{"compound": "B1-phase GaN with Mg occupying 8.33% and Ti occupying 8.33% of cation sites", "system": "0 GPa, Ga₄₀Mg₄Ti₄N₄₈ quasirandom supercell, single configuration", "method": "r2SCAN", "remark": "not checked against measurements", "lattice parameter a [angstrom]": 4.232}
{"compound": "zinc-blende BP", "space_group": "No. 216", "system": "substitutional arsenic impurity at the boron site, q = +1, 1 unpaired spin, without phonon-carrier scattering", "method": "r2SCAN + T-matrix and Boltzmann transport", "remark": "this method missed its lab check on dopants that give free carriers; leaves out scattering by the defect's spin or reorientation", "lattice thermal conductivity at room temperature for a defect concentration of 1 × 10¹⁷ cm⁻³ [W/mK]": 466, "lattice thermal conductivity at room temperature for a defect concentration of 1 × 10¹⁸ cm⁻³ [W/mK]": 429, "lattice thermal conductivity (LTC) with 1 × 10^19 defects/cm^3 at room temperature [W/mK]": 317, "phonon thermal conductivity at room temperature and a defect density of 1 × 10²⁰ cm⁻³ [W/mK]": 146, "κ_ph (T = 300 K, n_def = 1 × 10²¹ cm⁻³) [W/mK]": 46.4}
{"compound": "the gas-phase reaction GeCl3(SH) → GeCl3 + SH", "method": "a collision-limit estimate on ωB97M-V//PBE0-D3(BJ)", "remark": "not checked against measurements", "log10 of the upper limit to the high-pressure-limit rate constant (s⁻¹) at 200 °C": -15.7, "log10 of the upper limit to the high-pressure-limit rate constant (s⁻¹) at 300 °C": -9.9, "log10 of the upper limit to the high-pressure-limit rate constant (s⁻¹) at 400 °C": -5.8}
{"compound": "(0001) surface of β-Si₃N₄ with NH₂ and NH coverages of 6.0 and 6.0 nm⁻²", "system": "surface N atom (bonded to H and Si, and to Ge of the adsorbate; accepting an H bond from N; 0.1 Å below the adsorbate-free surface's top heavy atom) beside intact adsorbed GeCl4, adsorbate coverage of 0.67 per nm²", "method": "HSE06 ΔSCF on r2SCAN+rVV10 geometries", "remark": "its lab check passed, but had no case like this; a bond of the surface opens", "nitrogen 1s ionisation energy referred to the adsorbate-free surface's vacuum level after calibration against a single measured line [eV]": 401.33, "E_B(N 1s) − E_B(substrate N 1s) [eV]": 0.90}